compound	symmetry	case	theory	remark	result
InC	P6₃/mmc	(0001) surface plane, 12.5 Å thick layer	r2SCAN meta-GGA	-	DOS within ~0.2 eV of EF 0.339 states/eV per atom
Ti3Te4	C2/m	(001) surface, 18.6 Å film	DFT (PBE)	-	DOS within ~0.2 eV of EF 0.923 states/eV per atom
W₂MoSi₆	Fmmm	-	WC	doubtful	DOS within ~0.2 eV of EF 0.080 states/eV per atom
Ti₂MoAl	Fm3̄m	-	AM05	-	DOS within ~0.2 eV of EF 0.711 states/eV per atom; mean magnitude of the group velocity on the Fermi surface 3.163 10⁵ m/s
ordered Cs₀.₅Rb₀.₅	P2₁/m	-	DFT (PBEsol)	-	DOS within ~0.2 eV of EF 1.025 states/eV per atom; mean magnitude of the group velocity on the Fermi surface 4.682 10⁵ m/s
In2PAs	-	(11-20) film, about 10 Å thick ({110} on the underlying cubic axes), with Al for the outermost In	RPBE	-	DOS within ~0.2 eV of EF 0.457 states/eV per atom
tetragonal YC2	I4/mmm	(100) surface, 9.1 Å film	DFT-LDA	doubtful	DOS within ~0.2 eV of EF 0.328 states/eV per atom
W2GeSi3	Amm2	-	DFT-LDA	-	DOS within ~0.2 eV of EF 0.122 states/eV per atom